LDA gives the GaInAuCa(110) surface (space group Cmc2$_{1}$) (8.3 Å thick layer) a work function φ of 2.82 eV.
HISS+SOC predicts that Rb2CdSbH (space group P21/m) has a computed lowest direct band-gap energy E$_{dir}$ of 2.312 eV.
MACE-MPA-0 (machine-learned potential) gives the Bi$_\text{Te}$ defect in a sheet of WTe$_{2}$ (tungsten telluride) (substitution level 1/24) a ΔE$_{sub}$ of 0.85 eV.
optPBE-vdW gives the neutral V$_\text{F}$ defect in MnS$_{2}$O$_{6}$F$_{2}$ (manganese(II) fluorosulfate) (space group P$\bar{3}$) (supercell of 33 atoms) a total spin moment m$_{s}$ of the cell of 14 Bohr magnetons and a maximum atom-resolved spin moment of 4.371 Bohr magnetons.
MACE-MPA-0 (machine-learned potential) predicts that ScYO$_{2}$ (space group R$\bar{3}$m) has a volume of 17.3 A^3/atom.
SOGGA predicts that Al substituting for Ta in Ba2BiTaO6 (space group R-3) (1 in 4) (remark: doubtful: it includes the strain energy of another functional's geometry) has a ΔE$_{sub}$ of 3.74 eV.
r²SCAN predicts that GaIr$_{2}$U$_{2}$ (space group P4/mbm) has an electronic DOS in a window of about ±0.4 eV centered on the Fermi energy of 1.261 states/eV per atom, a spin polarisation in the vicinity of the Fermi level of 46.18 % and a maximum atom-resolved spin moment of 1.754 Bohr magnetons.
r²SCAN predicts that the neutral V$_\text{La}$ defect in Cr$_{2}$LaSi$_{2}$C (space group P4/mmm) (supercell of 24 atoms) (remark: doubtful: the cells may be in different spin or electronic states, so their differences needn't come from the stated change) has an electronic DOS in a window of about ±0.4 eV centered on the Fermi energy of 0.457 states/eV per atom.
r²SCAN predicts that Rh substituting for Si in Zn2SiO4 (space group I-42d) (1 in 6) has a total spin moment m$_{s}$ of the cell of 1 Bohr magnetons and a maximum atom-resolved spin moment of 0.502 Bohr magnetons.
MS-PBEl predicts that NbTa$_{2}$Se$_{3}$ (space group R32) has a volume of 17.4 A^3/atom.
HSE12 gives the HgPtCs$_{2}$Br$_{6}$(100) surface (space group I4/mmm) (3.9 Å thick layer) a conduction band minimum below the vacuum level of 3.71 eV.
LDA gives an atomically thin sheet of GaSF (space group Pnnm) (4-layer stack) a conduction band minimum below the vacuum level of 5.47 eV.
r²SCAN predicts that the neutral V$_\text{Y}$ defect in GaYLa$_{2}$N (space group P4/mmm) (supercell of 30 atoms) has an electronic DOS in a window of about ±0.4 eV centered on the Fermi energy of 0.475 states/eV per atom.
HSE06 gives TmVO$_{4}$ (thulium vanadate) (space group I4$_{1}$/amd) a magnetic moment per atom of 0.33 μ_B/atom.
HSE06 predicts that CoFeAu$_{2}$F$_{12}$ (space group P$\bar{1}$) (remark: doubtful: it includes the strain energy of another functional's geometry) has a mixing energy relative to AuCoF$_{6}$ and AuFeF$_{6}$ in the P$\bar{1}$ structure of -0.169 meV/atom.
HISS predicts that the (10-11) surface of Co2AgSn4 (space group R-3m) (3.6 Å film) has a work function φ of 4.19 eV.
HSE06 gives Mn substituting for Y in A-type Y2O3 (space group P-3m1) (1 in 12) (remark: doubtful) a computed largest gap near E$_{F}$ of 2.524 eV. In the lab, undoped Y2O3 (Ia-3) shows a band gap of 5.5 eV.
r²SCAN predicts that Ti2CrN3 (space group C2/m) has an electronic DOS in a window of about ±0.4 eV centered on the Fermi energy of 0.392 states/eV per atom, a spin polarisation in the vicinity of the Fermi level of -17.72 % and a maximum atom-resolved spin moment of 2.238 Bohr magnetons.
r2SCAN+rVV10 gives NiZr$_{2}$P$_{2}$ (space group P6$_{3}$/mmc) a computed energy band gap of 0.00 eV.
r2SCAN+D3(BJ) predicts that the Sb$_\text{S}$ defect in Pt$_{2}$TiSSe$_{5}$ (space group P3m1) (substitution level 1/4) has an electronic DOS in a window of about ±0.4 eV centered on the Fermi energy of 0.293 states/eV per atom.
LDA gives Ba2Mg3In4Al (space group P-4m2) an electronic DOS in a window of about ±0.4 eV centered on the Fermi energy of 0.447 states/eV per atom.
r²SCAN gives the neutral V$_\text{La}$ defect in LaKSiSe$_{4}$ (space group P2$_{1}$) (supercell of 28 atoms) a mean outward relaxation of the nearest neighbours around the defect of -0.047 angstrom and a maximum change in position of a host atom of 1.438 angstrom.
SG4 gives the Al$_\text{Si}$ defect (4-fold site) in PdCoGe$_{2}$Si$_{2}$ (space group R3m) (substitution level 1/8) an electronic DOS in a window of about ±0.4 eV centered on the Fermi energy of 0.295 states/eV per atom.
HSE06 predicts that NiAl$_{7}$Pd$_{6}$Pt$_{2}$La$_{4}$ (space group P$\bar{4}$2m) (two widely spaced dopants) (remark: doubtful: it includes the strain energy of another functional's geometry) has a defect–defect interaction energy (negative if attractive) of -0.186 eV.